potassium mercury indium selenide KHg2InSe4 in I222, #23
functional: r2SCAN+rVV10
energy offset between the first and second valence bands: 0.09 eV

Eu2AgGa7 in P-4m2
functional: r²SCAN
minimum Ga–Ga interatomic distance: 2.48 Å
nearest-neighbour Ag–Ga distance: 2.61 Å
nearest-neighbour Eu–Ga distance: 3.29 Å

scandium nickel silicide Sc2Ni3Si in P63/mmc, #194
functional: r²SCAN
L* value: 79
CIE 1976 a* coordinate: -2
CIELAB yellow-blue coordinate b*: 1
CIELAB chroma: 2

MgTa5Ir6 in Immm
functional: r²SCAN
reflectivity (450 nm): 55 %
reflectivity (550 nm): 56 %
reflectivity (633 nm): 57 %
reflectivity (650 nm): 56 %

Rb2CoBr2F2 in C2/m, #12
functional: r2SCAN+U+rVV10
m(Co): 2.51 μB
m(Br): 0.05 μB
m(F): 0.04 μB

Cu4AuSn in F-43m
functional: r²SCAN
ΔH_f: 0.03 eV atom⁻¹

ScAgGa2 intermetallic in Cmcm, #63
functional: r²SCAN
principal EFG component V_zz at the Sc site: 1.01 ×10²¹ V/m²
asymmetry parameter of the electric field gradient at Sc: 0.14
Sc NQCC (absolute value): 5.40 MHz
Sc NQR frequency ν_NQR (highest line): 1.15 MHz
principal EFG component V_zz at the Ag site: 2.36 ×10²¹ V/m²
asymmetry parameter of the electric field gradient at Ag: 0.94

K5CoO2Te in P4/mmm
functional: r2SCAN+rVV10 shifted to the HSE06 gap
ordinary index n_o at 589 nm (E ⊥ c): 2.09
c-axis refractive index at 589 nm: 1.85

GaPSe4 in C2/c, #15
functional: r2SCAN+rVV10 shifted to the HSE06 gap
RI (long-wavelength limit): 2.43
high-frequency dielectric constant ε_∞: 5.90
refractive index at 589 nm: 2.61
long-wavelength birefringence: 0.306
birefringence at 589 nm: 0.333
direct-transition absorption onset at α = 1 × 10⁴ cm⁻¹: 2.56 eV

strontium silver copper selenide SrAgCuSe2 in C2/m, #12
functional: r²SCAN
nearest-neighbour Cu–Se distance: 2.39 Å
nearest-neighbour Ag–Se distance: 2.65 Å
nearest-neighbour Sr–Se distance: 2.99 Å

Nb2Cr intermetallic in I4/mmm, #139
functional: r²SCAN
Fermi-level DOS projected onto Nb 4d orbitals (per eV per Nb atom): 0.69
Fermi-level DOS projected onto Cr 3d orbitals (per eV per Cr atom): 1.04

Ni2IrAu intermetallic in P4/mmm, #123
functional: r²SCAN
total DOS at the Fermi energy calculated with SOC: 0.95 per eV per atom

Hf2Rh2Al in Immm
functional: r²SCAN
ΔH_f: -0.85 eV atom⁻¹

lithium cadmium tin selenide Li2CdSnSe4 in Pna21, #33
functional: r2SCAN+rVV10
selenium 4p band centre (filled states only, valence band top at zero): -1.58 eV

hexagonal SrAl2O4 in P63, #173
functional: r²SCAN
Al 3p orbital occupancy per atom: 0.7
aluminum 3p band centre (filled states only, valence band top at zero): -2.80 eV
O 2p orbital occupancy per atom: 5.3
oxygen 2p band centre (filled states only, valence band top at zero): -1.80 eV

rutile MnF2
functional: r2SCAN+U
maximum integrated spin magnetization within an atomic sphere: 4.26 μB
average spin splitting within 1 eV below the valence band maximum: 0.058 eV
avg. spin splitting (CBM to CBM + 1 eV): 0.016 eV
stabilization energy of the best altermagnetic state over the best competing magnetic state: 5.2 meV per magnetic atom
experiment: ordered moment 5 μB (rutile, for Mn)

lead lanthanum oxide PbLaO in P4/nmm, #129
functional: r²SCAN
cell volume per atom: 24.3 Å3/atom

RbGe2SiP3 in Pmc21, #26
functional: r2SCAN+rVV10
effective mass of electrons along the crystallographic c axis: 0.33 m_0
electron effective mass along the a axis: 0.36 m_0
b-axis electron effective mass: 0.93 m_0

sodium calcium iridium oxide NaCa3IrO6 in R-3c, #167
functional: r²SCAN
formation energy relative to the convex hull: 0.0 meV atom⁻¹
E_coh: 5.21 eV atom⁻¹
ρ: 5.23 g/cm^3
formation energy E_f calculated with spin–orbit coupling (SOC): -2.357 eV atom⁻¹
binding energy per atom relative to free atoms (SOC included): 5.15 eV atom⁻¹

CsRe3S4Br2 in P21/c, #14
functional: r2SCAN+rVV10 shifted to the HSE06 gap
RI (long-wavelength limit): 2.60
high-frequency dielectric constant ε_∞: 6.75
refractive index at 589 nm: 2.83
long-wavelength birefringence: 0.117
birefringence at 589 nm: 0.197
Abbe number: 7.4

cesium thulium manganese chloride CsTmMnCl6 in P312, #149
functional: r2SCAN+U+rVV10
remark: 4f levels left out
computed E_gap: 4.68 eV

Au2AgAl intermetallic in P4/mmm, #123
functional: r²SCAN
remark: metallic, and in good metals electrons carry most of the heat
bulk/shear modulus ratio: 4.35
longitudinal speed of sound: 3.60 km/s
S-wave velocity V_S: 1.51 km/s
average acoustic velocity: 1.71 km/s
characteristic Debye temperature Θ: 199 K
theoretical minimum κ_L: 0.57 W/m·K

lanthanum yttrium bromide LaYBr6 in C2/m, #12
functional: r2SCAN+rVV10
formation energy relative to the convex hull: 81 meV atom⁻¹
E_coh: 4.32 eV atom⁻¹
ρ: 4.16 g/cm^3

CaY2ScSe4 in P2/m
functional: r²SCAN
bare intraband plasma frequency ħω_p: 4.60 eV
smallest eigenvalue of the unscreened plasma frequency tensor: 4.33 eV
energy of the lowest plasmon mode: 2.29 eV
optical transparency window width ΔE above the plasmon: 0.91 eV
plasmonic quality factor −ε_1/ε_2 at 633 nm: 1.4
α_s (opaque sample): 42 %

Mg2PSe in R3m, #160
functional: r²SCAN
electron band mass: 0.21 m_0

Cs3TbDy2Se6 in C2/m
functional: r2SCAN+rVV10
cell volume per atom: 31.9 Å3/atom

NiRh4Ir intermetallic in C2/c, #15
functional: r²SCAN
total DOS at the Fermi energy calculated with SOC: 1.25 per eV per atom
binding energy per atom relative to free atoms (SOC included): 5.31 eV atom⁻¹

chromium manganese boride CrMnB4 in P6/mmm, #191
functional: r²SCAN
ΔH_f: -0.35 eV atom⁻¹

Sr2Au3ZnGe4 in P-4m2
functional: r²SCAN
mean Bader atomic volume of strontium: 18.7 Å³
mean Bader atomic volume of gold: 25.7 Å³
mean Bader atomic volume of zinc: 16.4 Å³
mean Bader atomic volume of germanium: 20.1 Å³

Lu(OH)2Br in P21/m, #11
functional: r2SCAN+rVV10
valence band DOS mass: 3.8 m_0
VB effective density of states at 300 K: 1.9e+20 per cm³
energy offset between the first and second valence bands: 0.00 eV

La8Zn2Si in C2/m
functional: r²SCAN
interband imaginary permittivity ε″ at 3 eV: 9.9
interband imaginary permittivity ε″ at 5 eV: 4.4

CaGeCl4 in C2, #5
functional: r2SCAN+rVV10
formation energy relative to the convex hull: 52 meV atom⁻¹
E_coh: 3.75 eV atom⁻¹
ρ: 2.61 g/cm^3